Computed values

| Crystal | Symmetry | Method | Conduction-band effective mass [m0] |
|---|---|---|---|
| PbVO$_{6}$P | P2$_{1}$/c, no. 14 | r2SCAN | 32.00 |
| CuNa$_{5}$As$_{2}$ | P6$_{3}$/mmc, no. 194 | r2SCAN | 0.21 |
| Cs3Pm2TmTe6 | C2/m | r²SCAN+rVV10 | 0.47 |
| CuKF$_{6}$ | C2/m, no. 12 | r2SCAN | 2.90 |